Relaxed structures from a DFT study of an In dangling bond (backed by two P and one O) near the interface of Al2O3 on In-terminated InP(001)

They can include metastable forms and reference structures, such as a clean host or a free molecule. Learned potentials proposed many of the starting structures, and made any amorphous part.

A reaction's end (Al58ClH2In56O98P48, net moment 1 μB), relaxed in r2SCAN:
263
Lattice="11.8136 0 0 0 11.8136 0 0.3338 0.4991 31.6408" pbc="T T T"
O 7.959 10.872 0.046
In 9.048 3.07 0.212
In 11.407 6.366 0.198
In 6.128 0.025 0.423
H 4.946 3.187 0.57
In 2.384 3.685 0.723
In 2.932 9.109 0.992
In 8.917 9.265 0.964
P 4.465 4.913 1.598
P 7.448 1.781 1.755
P 10.265 4.703 1.773
P 7.244 7.598 1.819
P 1.402 1.683 1.872
P 1.331 7.447 1.858
P 10.652 10.825 1.878
P 4.539 10.686 2.025
In 5.899 3.323 3.168
In 8.971 0.327 3.257
In 11.738 3.231 3.304
In 2.97 6.127 3.341
In 8.783 6.191 3.266
In 0.034 9.153 3.34
In 2.977 0.368 3.393
In 5.968 9.095 3.426
P 10.335 7.637 4.744
P 4.514 1.837 4.761
P 10.326 1.79 4.839
P 1.475 4.654 4.784
P 7.356 4.704 4.763
P 4.4 7.65 4.817
P 1.545 10.608 4.813
P 7.48 10.653 4.766
In 5.97 0.301 6.222
In 11.843 0.279 6.245
In 11.825 6.184 6.23
In 8.905 9.137 6.239
In 2.986 3.227 6.264
In 8.835 3.258 6.273
In 5.911 6.178 6.259
In 2.98 9.147 6.312
P 1.515 1.743 7.726
P 4.451 4.702 7.739
P 10.354 4.716 7.722
P 1.486 7.65 7.731
P 7.409 7.667 7.707
P 4.49 10.638 7.721
P 10.373 10.608 7.72
P 7.404 1.757 7.754
In 2.992 0.272 9.203
In 8.902 0.268 9.196
In 5.931 3.239 9.216
In 11.838 3.224 9.183
In 2.975 6.179 9.194
In 8.89 6.202 9.189
In 5.944 9.14 9.193
In 11.831 9.131 9.202
P 10.387 1.735 10.671
P 4.459 1.755 10.678
P 1.487 4.717 10.661
P 7.426 4.722 10.666
P 4.479 7.632 10.659
P 10.376 7.645 10.685
P 1.493 10.613 10.664
P 7.43 10.599 10.669
In 5.976 0.295 12.127
In 2.966 3.244 12.115
In 8.922 3.248 12.113
In 2.954 9.088 12.082
In 8.893 9.113 12.145
In 11.841 0.256 12.181
In 5.968 6.185 12.167
In 11.843 6.168 12.179
P 4.458 10.565 13.483
P 1.487 1.806 13.606
P 7.458 1.794 13.583
P 4.469 4.684 13.597
P 1.507 7.664 13.641
P 10.337 10.579 13.642
P 10.389 4.667 13.656
P 7.486 7.612 13.664
In 3.024 0.268 14.909
In 5.98 9.196 14.978
In 8.909 0.33 15.088
In 5.933 3.201 15.077
In 2.99 6.143 15.061
In 11.757 9.049 15.134
In 11.831 3.211 15.196
In 8.941 6.096 15.189
P 4.637 1.482 16.441
P 4.607 7.603 16.443
P 1.41 10.755 16.37
P 7.28 10.782 16.475
P 7.42 4.585 16.646
P 1.56 4.715 16.599
P 10.403 1.664 16.68
P 10.489 7.462 16.749
In 2.967 9.132 17.446
In 8.818 9.132 17.545
In 3.039 2.94 17.64
In 6.313 6.445 17.96
In 0.324 0.42 18.191
In 8.835 3.005 18.183
In 6.038 0.35 18.45
O 1.488 7.954 18.351
In 0.467 6.169 18.465
O 7.291 8.117 18.596
O 1.506 2.021 18.764
O 7.779 1.395 19.132
O 4.431 3.302 19.138
H 9.59 4.099 19.292
O 2.651 10.151 19.306
O 8.605 10.242 19.366
O 4.295 0.664 19.733
O 3.355 5.974 19.657
Al 1.294 8.995 19.742
O 5.609 10.233 19.806
O 0.689 4.585 19.898
Al 7.119 9.295 19.92
Al 4.577 4.807 19.982
O 6.051 5.812 19.957
O 11.393 9.324 19.978
O 11.531 11.768 20.114
Al 1.096 2.903 20.221
Al 10.085 10.65 20.327
Al 3.957 10.83 20.315
O 11.708 6.929 20.619
Al 4.35 2.212 20.721
Al 7.938 1.393 20.942
O 11.374 2.453 20.963
O 6.223 2.147 21.102
Al 3.058 6.787 21.135
O 2.24 8.307 21.089
O 2.568 2.909 21.21
O 9.503 0.434 21.334
Al 0.419 5.476 21.387
O 7.131 8.22 21.375
Al 6.171 6.699 21.529
Al 10.938 8.323 21.488
O 4.725 3.991 21.567
O 9.544 9.541 21.614
O 8.498 3.04 21.675
Al 11.338 0.8 21.814
O 3.166 10.612 21.983
Al 10.227 3.241 22.098
Al 6.659 3.648 22.102
O 2.084 5.625 22.126
O 4.509 6.886 22.133
O 7.265 11.913 22.105
O 4.241 1.143 22.311
O 10.896 4.863 22.383
O 1.219 0.872 22.526
O 6.882 5.411 22.53
Al 3.035 4.046 22.574
O 9.835 7.365 22.616
Al 2.132 9.226 22.622
Al 8.439 8.546 22.67
O 0.312 9.04 22.665
Al 5.916 1.037 22.776
Al 8.908 11.482 22.997
Al 2.83 12.1 22.973
O 10.802 11.446 23.232
O 10.947 2.24 23.384
O 6.447 2.645 23.549
Al 10.216 5.997 23.63
O 1.576 3.693 23.747
O 2.851 8.068 23.785
Al 1.022 2.001 23.938
O 4.112 4.71 23.857
O 8.494 9.953 23.857
Al 3.783 6.527 23.967
O 7.571 7.666 24.001
Al 11.737 10.195 23.979
O 8.752 1.101 24.12
Al 7.194 5.977 24.224
O 1.755 10.303 24.233
O 8.895 5.147 24.393
O 6.084 0.395 24.546
O 2.761 1.203 24.513
O 11.692 6.32 24.581
Al 7.249 1.71 24.786
Al 1.156 5.065 24.866
O 5.277 6.79 24.864
Al 10.256 1.575 25.031
Al 2.371 8.946 25.252
Al 8.133 8.909 25.278
O 12.036 1.371 25.374
Al 5.008 4.524 25.368
O 6.754 4.714 25.39
O 2.592 5.912 25.395
O 10.961 9.512 25.402
O 6.316 9.515 25.558
O 9.416 7.532 25.727
Al 8.496 4.075 25.831
O 10.184 3.262 25.901
Al 11.342 7.724 25.86
Al 3.66 1.351 26.032
Al 6.021 11.191 26.003
O 4.598 2.912 26.096
Al 5.37 8.119 26.056
O 7.773 2.456 26.243
O 1.021 4.236 26.44
O 1.218 8.271 26.375
O 3.7 8.717 26.365
O 9.706 12.209 26.409
O 4.514 11.752 26.704
O 8.55 9.666 26.884
Al 10.232 10.465 26.878
Al 0.708 0.932 26.972
O 4.505 5.266 27.013
Al 11.371 3.564 27.203
Al 2.605 5.047 27.153
O 11.085 6.512 27.195
Al 9.32 6.598 27.216
O 6.56 7.405 27.218
O 12.034 11.127 27.214
O 2.354 1.403 27.272
O 6.889 12.028 27.346
O 8.705 4.967 27.373
Al 8.415 1.165 27.497
Al 2.569 8.042 27.748
Al 4.836 3.573 27.849
O 11.523 1.976 28.009
O 1.899 6.379 28.123
Al 5.589 6.248 28.25
Al 7.608 8.794 28.228
O 3.093 3.741 28.359
O 10.769 9.407 28.426
O 4.143 7.475 28.516
Al 5.355 12.062 28.503
O 4.866 1.992 28.584
O 6.257 4.51 28.554
Al 12.054 6.114 28.578
O 8.819 7.419 28.636
O 6.026 9.635 28.588
O 8.818 2.543 28.673
Al 8.011 4.112 28.811
O 11.663 4.399 28.795
Al 0.356 10.372 28.778
Al 3.033 1.872 28.89
O 1.947 9.488 28.851
O 9.18 11.986 28.93
Al 10.482 1.316 29.337
O 3.65 11.893 29.304
Al 5.143 8.486 29.561
Al 9.958 8.377 29.666
O 11.419 7.098 29.819
O 8.396 9.462 29.755
O 11.709 11.764 29.84
O 6.126 7.028 29.885
Al 2.985 10.456 29.954
Al 8.024 11.143 29.954
O 6.432 11.964 29.99
Al 0.564 3.47 30.149
O 1.796 2.18 30.17
O 8.355 4.711 30.443
O 10.919 2.47 30.728
O 4.132 9.321 30.7
Cl 5.148 2.887 31.128
O 1.14 4.795 31.187
O 10.305 8.461 31.433
O 2.074 10.838 31.406
In 7.077 6.187 31.531
In 0.789 0.653 31.618

A reaction's end (Al58ClH2In56O98P48, net moment 1 μB), relaxed in r2SCAN:
263
Lattice="11.8136 0 0 0 11.8136 0 0.3338 0.4991 31.6408" pbc="T T T"
In 0.405 0.111 0.007
O 7.798 10.765 0.08
In 9.024 3.04 0.21
In 11.455 6.161 0.196
In 5.982 0.077 0.343
In 2.442 3.301 0.487
H 4.832 5.515 1.004
In 2.901 9.1 0.991
In 8.73 9.114 0.952
P 7.41 1.735 1.697
P 10.199 4.658 1.805
P 1.261 7.455 1.83
P 10.524 10.672 1.777
P 1.293 1.606 1.917
P 4.129 4.675 1.902
P 7.045 7.488 1.864
P 4.498 10.681 2.025
In 8.922 0.263 3.194
In 5.907 3.237 3.158
In 11.685 3.205 3.319
In 8.7 6.174 3.267
In 11.767 9.127 3.33
In 2.918 0.319 3.396
In 2.805 6.191 3.435
In 5.899 9.105 3.465
P 10.268 7.609 4.744
P 10.258 1.73 4.811
P 4.458 1.807 4.752
P 1.384 4.632 4.827
P 7.302 4.664 4.768
P 1.467 10.573 4.812
P 7.433 10.656 4.774
P 4.322 7.661 4.858
In 5.917 0.294 6.23
In 11.782 0.257 6.244
In 8.851 9.127 6.237
In 2.947 3.213 6.263
In 8.787 3.211 6.262
In 5.851 6.158 6.25
In 11.742 6.165 6.258
In 2.903 9.143 6.344
P 1.468 1.723 7.718
P 4.406 4.685 7.745
P 10.286 4.678 7.731
P 7.358 7.647 7.699
P 4.438 10.629 7.729
P 10.325 10.586 7.728
P 7.355 1.739 7.768
P 1.421 7.628 7.75
In 2.949 0.269 9.208
In 8.86 0.254 9.201
In 5.894 3.231 9.224
In 11.801 3.208 9.182
In 2.932 6.166 9.197
In 8.838 6.186 9.188
In 5.901 9.127 9.189
In 11.783 9.12 9.217
P 4.423 1.746 10.683
P 10.353 1.719 10.674
P 1.45 4.701 10.662
P 7.388 4.712 10.677
P 4.444 7.618 10.66
P 10.332 7.625 10.688
P 1.457 10.603 10.669
P 7.391 10.581 10.671
In 5.948 0.289 12.126
In 2.938 3.239 12.119
In 8.899 3.242 12.113
In 2.928 9.084 12.081
In 8.863 9.104 12.147
In 11.814 0.25 12.185
In 5.939 6.183 12.174
In 11.814 6.16 12.178
P 4.436 10.558 13.486
P 1.466 1.798 13.61
P 7.437 1.786 13.581
P 4.445 4.677 13.6
P 1.485 7.656 13.638
P 10.313 10.57 13.644
P 10.368 4.657 13.659
P 7.464 7.606 13.671
In 3.01 0.268 14.911
In 5.968 9.199 14.979
In 8.898 0.332 15.088
In 5.919 3.199 15.074
In 2.974 6.143 15.06
In 11.746 9.048 15.131
In 11.821 3.21 15.197
In 8.928 6.092 15.19
P 4.633 1.476 16.44
P 4.599 7.602 16.437
P 1.398 10.753 16.373
P 7.275 10.782 16.478
P 7.407 4.583 16.647
P 1.552 4.715 16.601
P 10.4 1.662 16.681
P 10.484 7.458 16.749
In 2.969 9.139 17.439
In 8.823 9.138 17.542
In 3.047 2.948 17.636
In 6.313 6.458 17.952
In 0.33 0.431 18.192
In 8.84 3.015 18.177
O 1.504 7.953 18.358
In 6.052 0.357 18.451
In 0.463 6.178 18.462
O 7.295 8.127 18.593
O 1.52 2.026 18.765
O 7.802 1.393 19.128
O 4.449 3.304 19.131
H 9.606 4.113 19.276
O 2.675 10.153 19.306
O 8.632 10.241 19.369
O 3.39 5.982 19.65
O 4.313 0.669 19.735
Al 1.32 8.998 19.745
O 5.631 10.241 19.816
O 0.715 4.594 19.897
O 6.079 5.814 19.949
Al 7.139 9.303 19.921
Al 4.606 4.808 19.974
O 11.421 9.331 19.986
O 11.561 11.774 20.121
Al 1.119 2.912 20.22
Al 10.114 10.655 20.329
Al 3.978 10.835 20.317
O 11.736 6.938 20.624
Al 4.372 2.218 20.718
Al 7.971 1.393 20.937
O 11.402 2.459 20.967
O 6.251 2.147 21.094
Al 3.091 6.797 21.124
O 2.269 8.316 21.094
O 2.592 2.92 21.21
O 9.535 0.438 21.338
Al 0.455 5.485 21.385
O 7.165 8.222 21.373
Al 6.202 6.703 21.517
Al 10.971 8.333 21.496
O 4.758 3.993 21.557
O 9.575 9.548 21.62
O 8.531 3.043 21.666
Al 11.369 0.808 21.82
O 3.193 10.624 21.989
Al 10.257 3.249 22.102
Al 6.689 3.649 22.09
O 2.119 5.638 22.122
O 4.543 6.905 22.124
O 7.298 11.916 22.101
O 4.266 1.158 22.311
O 10.938 4.87 22.386
O 1.249 0.88 22.538
O 6.918 5.413 22.513
Al 3.065 4.054 22.572
O 9.872 7.373 22.627
Al 2.166 9.237 22.626
Al 8.47 8.549 22.667
O 0.346 9.048 22.676
Al 5.946 1.046 22.761
Al 8.938 11.485 22.998
Al 2.863 12.114 22.986
O 10.833 11.453 23.242
O 10.974 2.246 23.389
O 6.49 2.648 23.537
Al 10.265 6.004 23.633
O 1.608 3.706 23.753
O 4.145 4.733 23.835
O 2.888 8.082 23.791
Al 1.059 2.012 23.95
Al 3.812 6.538 23.943
O 8.524 9.953 23.858
O 7.598 7.664 23.997
Al 11.776 10.207 23.987
O 8.783 1.095 24.133
Al 7.255 5.966 24.199
O 1.793 10.313 24.242
O 8.94 5.139 24.372
O 6.106 0.398 24.52
O 2.789 1.224 24.525
O 11.731 6.324 24.603
Al 7.272 1.708 24.782
Al 1.201 5.068 24.882
O 5.296 6.772 24.869
Al 10.29 1.582 25.033
Al 8.165 8.905 25.271
Al 2.415 8.958 25.262
O 12.068 1.392 25.388
Al 5.034 4.605 25.365
O 6.795 4.73 25.379
O 2.642 5.91 25.405
O 10.997 9.522 25.411
O 6.347 9.511 25.547
O 9.453 7.527 25.715
Al 8.526 4.072 25.81
O 10.217 3.268 25.899
Al 11.389 7.739 25.864
Al 5.408 8.109 26.045
Al 6.028 11.19 25.965
Al 3.692 1.402 26.051
O 4.604 2.984 26.066
O 7.798 2.461 26.237
O 1.262 8.285 26.382
O 3.746 8.709 26.375
O 9.743 12.217 26.426
O 1.053 4.257 26.463
O 4.524 11.753 26.669
O 8.596 9.651 26.881
Al 10.27 10.479 26.876
Al 0.751 0.968 26.99
O 4.56 5.311 27.038
Al 11.39 3.595 27.207
Al 2.656 5.062 27.17
Al 9.353 6.601 27.204
O 11.118 6.577 27.236
O 6.611 7.423 27.209
O 12.071 11.155 27.21
O 2.389 1.447 27.298
O 8.758 4.968 27.344
O 6.916 12.015 27.293
Al 8.427 1.152 27.487
Al 4.894 3.603 27.837
Al 2.628 8.056 27.765
O 11.566 2.017 28.035
O 1.949 6.399 28.131
Al 7.614 8.811 28.203
Al 5.649 6.273 28.28
O 3.157 3.776 28.383
O 10.812 9.432 28.439
O 4.909 1.987 28.457
Al 5.375 12.073 28.452
O 8.867 2.53 28.646
O 6.322 4.526 28.558
Al 12.105 6.17 28.603
O 4.196 7.488 28.559
O 6.05 9.669 28.581
O 8.846 7.386 28.658
Al 8.069 4.102 28.776
O 11.655 4.458 28.799
O 2.004 9.516 28.837
Al 0.413 10.395 28.766
Al 3.109 1.917 28.92
O 9.176 11.981 28.953
Al 10.475 1.329 29.319
O 3.686 11.926 29.306
Al 9.999 8.376 29.631
Al 5.194 8.519 29.583
O 8.428 9.468 29.716
O 11.729 11.78 29.824
O 6.248 7.102 29.867
O 11.57 7.233 29.854
O 6.444 12.003 29.93
Al 3.027 10.488 29.955
Al 8.002 11.139 29.964
Al 0.529 3.465 30.121
O 1.837 2.246 30.203
O 8.563 4.742 30.345
O 10.911 2.458 30.721
O 4.171 9.355 30.713
In 7.886 6.653 31.133
O 1.135 4.758 31.189
Cl 4.89 2.76 31.26
O 9.852 8.025 31.406
O 2.066 10.834 31.383

A reaction's end (Al58ClH2In56O98P48, net moment 1 μB), relaxed in r2SCAN:
263
Lattice="11.8136 0 0 0 11.8136 0 0.3338 0.4991 31.6408" pbc="T T T"
O 7.922 10.909 0.045
In 9.066 3.067 0.195
In 2.797 4.037 0.177
In 11.363 6.489 0.241
In 6.06 0.108 0.354
In 2.948 9.133 1.003
In 8.916 9.343 0.971
H 2.407 2.426 1.606
P 4.549 5.098 1.599
P 7.434 1.801 1.702
P 10.283 4.724 1.736
P 7.285 7.631 1.808
P 1.317 7.497 1.865
P 10.668 10.888 1.887
P 1.324 1.581 1.985
P 4.561 10.697 2.024
In 5.859 3.337 3.046
In 8.948 0.378 3.244
In 11.754 3.311 3.306
In 2.962 6.167 3.321
In 8.783 6.191 3.261
In 11.823 9.183 3.349
In 5.982 9.103 3.417
In 2.973 0.273 3.465
P 4.505 1.858 4.708
P 7.321 4.69 4.712
P 10.325 7.645 4.742
P 10.329 1.834 4.815
P 1.495 4.692 4.784
P 4.403 7.672 4.814
P 7.485 10.678 4.755
P 1.515 10.573 4.875
In 5.965 0.333 6.194
In 11.822 0.31 6.245
In 2.997 3.235 6.246
In 8.816 3.279 6.247
In 5.914 6.181 6.233
In 11.823 6.204 6.23
In 8.897 9.155 6.233
In 2.991 9.133 6.344
P 1.516 1.762 7.714
P 7.401 1.773 7.741
P 4.455 4.711 7.727
P 10.342 4.728 7.706
P 1.484 7.647 7.75
P 7.403 7.674 7.692
P 10.366 10.622 7.717
P 4.496 10.664 7.71
In 2.99 0.287 9.194
In 8.892 0.281 9.19
In 5.93 3.25 9.21
In 11.831 3.239 9.17
In 2.978 6.173 9.198
In 8.886 6.215 9.18
In 11.828 9.146 9.2
In 5.943 9.153 9.181
P 10.385 1.745 10.661
P 4.459 1.766 10.672
P 1.483 4.719 10.659
P 7.427 4.733 10.66
P 4.481 7.641 10.65
P 10.373 7.655 10.679
P 1.494 10.626 10.659
P 7.428 10.607 10.664
In 5.972 0.302 12.122
In 2.964 3.247 12.115
In 8.922 3.256 12.108
In 2.954 9.095 12.075
In 8.891 9.121 12.142
In 11.839 0.265 12.175
In 5.968 6.195 12.163
In 11.841 6.177 12.174
P 4.458 10.569 13.48
P 1.487 1.809 13.606
P 7.458 1.799 13.578
P 4.469 4.691 13.592
P 1.508 7.67 13.635
P 10.337 10.586 13.638
P 10.389 4.673 13.652
P 7.487 7.619 13.662
In 3.024 0.271 14.909
In 5.979 9.2 14.977
In 8.909 0.335 15.085
In 5.932 3.206 15.073
In 2.99 6.147 15.058
In 11.759 9.055 15.13
In 11.831 3.216 15.194
In 8.942 6.101 15.187
P 4.641 1.484 16.438
P 4.608 7.605 16.441
P 1.413 10.755 16.373
P 7.283 10.784 16.476
P 7.422 4.587 16.644
P 1.562 4.718 16.598
P 10.406 1.667 16.678
P 10.493 7.465 16.747
In 2.969 9.132 17.449
In 8.82 9.132 17.545
In 3.04 2.94 17.637
In 6.313 6.445 17.96
In 0.324 0.42 18.192
In 8.838 3.007 18.182
O 1.494 7.952 18.358
In 6.043 0.349 18.452
In 0.471 6.167 18.47
O 7.293 8.117 18.595
O 1.51 2.018 18.763
O 7.79 1.389 19.128
O 4.433 3.297 19.136
H 9.594 4.102 19.289
O 2.66 10.145 19.313
O 8.614 10.235 19.37
O 4.3 0.658 19.733
O 3.36 5.97 19.659
Al 1.303 8.992 19.75
O 5.616 10.228 19.813
O 0.694 4.578 19.899
Al 7.126 9.291 19.924
Al 4.582 4.801 19.982
O 6.054 5.809 19.955
O 11.402 9.316 19.988
O 11.542 11.76 20.116
Al 1.101 2.896 20.222
Al 10.095 10.64 20.332
Al 3.965 10.825 20.322
O 11.711 6.918 20.622
Al 4.355 2.208 20.72
Al 7.952 1.382 20.938
O 11.383 2.443 20.967
O 6.232 2.137 21.095
Al 3.064 6.782 21.137
O 2.246 8.302 21.098
O 2.572 2.902 21.213
O 9.516 0.422 21.337
Al 0.426 5.467 21.39
O 7.139 8.209 21.376
Al 6.176 6.691 21.53
Al 10.945 8.312 21.495
O 4.733 3.981 21.564
O 9.55 9.528 21.617
O 8.509 3.029 21.671
Al 11.347 0.79 21.82
O 3.173 10.606 21.994
Al 10.236 3.23 22.103
Al 6.666 3.636 22.096
O 2.089 5.619 22.127
O 4.516 6.884 22.136
O 7.276 11.901 22.095
O 4.249 1.139 22.306
O 10.905 4.852 22.387
O 1.227 0.862 22.533
O 6.89 5.398 22.524
Al 3.037 4.038 22.577
O 9.845 7.353 22.629
Al 2.138 9.219 22.634
Al 8.445 8.531 22.671
O 0.318 9.027 22.673
Al 5.928 1.028 22.763
Al 8.915 11.467 22.997
Al 2.843 12.1 22.977
O 10.809 11.432 23.239
O 10.955 2.227 23.388
O 6.46 2.633 23.541
Al 10.227 5.982 23.639
O 1.581 3.685 23.756
O 2.852 8.057 23.797
Al 1.034 1.99 23.949
O 4.112 4.709 23.85
O 8.494 9.936 23.859
Al 3.78 6.517 23.964
O 7.571 7.645 23.999
Al 11.741 10.178 23.988
O 8.761 1.088 24.119
Al 7.213 5.951 24.217
O 1.755 10.285 24.249
O 8.903 5.124 24.39
O 2.766 1.2 24.518
O 6.095 12.192 24.521
O 11.696 6.296 24.605
Al 7.255 1.694 24.78
Al 1.168 5.045 24.89
O 5.266 6.759 24.882
Al 10.265 1.561 25.033
Al 2.37 8.93 25.268
Al 8.132 8.887 25.276
O 12.045 1.367 25.386
Al 4.998 4.558 25.378
O 6.756 4.706 25.394
O 2.603 5.892 25.419
O 10.961 9.49 25.407
O 6.311 9.486 25.547
O 9.414 7.508 25.735
Al 8.495 4.059 25.834
O 10.186 3.25 25.907
Al 11.341 7.703 25.877
Al 3.666 1.358 26.044
Al 6.017 11.168 25.966
O 4.57 2.941 26.086
Al 5.365 8.097 26.063
O 7.772 2.44 26.241
O 1.218 8.248 26.388
O 3.697 8.69 26.384
O 9.71 12.193 26.404
O 1.035 4.213 26.466
O 4.508 11.723 26.661
O 8.546 9.648 26.878
Al 10.231 10.452 26.872
Al 0.725 0.925 26.985
O 4.504 5.261 27.044
Al 11.37 3.546 27.212
Al 2.609 5.027 27.19
O 11.079 6.5 27.223
Al 9.313 6.583 27.231
O 6.55 7.391 27.231
O 12.044 11.116 27.212
O 2.366 1.409 27.289
O 6.894 11.993 27.307
O 8.699 4.952 27.377
Al 8.409 1.14 27.487
Al 2.562 8.017 27.762
Al 4.847 3.553 27.857
O 11.519 1.958 28.015
O 1.886 6.358 28.156
Al 7.595 8.792 28.222
Al 5.589 6.231 28.268
O 3.119 3.743 28.439
O 10.765 9.388 28.409
O 4.881 1.942 28.49
O 4.13 7.45 28.547
Al 5.361 12.021 28.461
O 6.255 4.489 28.58
Al 12.037 6.096 28.613
O 8.806 7.415 28.644
O 6.007 9.624 28.58
O 8.82 2.519 28.671
Al 8.009 4.087 28.812
O 11.657 4.377 28.81
Al 0.351 10.352 28.773
Al 3.084 1.825 28.923
O 1.937 9.459 28.86
O 9.17 11.963 28.916
Al 10.468 1.295 29.332
O 3.668 11.845 29.276
Al 5.141 8.473 29.57
Al 9.94 8.394 29.661
O 8.377 9.462 29.751
O 11.675 11.725 29.839
O 6.123 7.014 29.897
O 11.384 7.077 29.853
Al 2.99 10.429 29.947
Al 8.014 11.144 29.958
O 6.428 11.959 29.952
O 1.76 2.082 30.131
Al 0.586 3.409 30.124
O 8.378 4.706 30.428
O 10.927 2.445 30.729
O 4.131 9.3 30.711
O 1.261 4.712 31.13
Cl 4.634 2.581 31.348
O 10.324 8.566 31.415
O 2.083 10.831 31.394
In 7.143 6.204 31.516
In 0.802 0.639 31.577
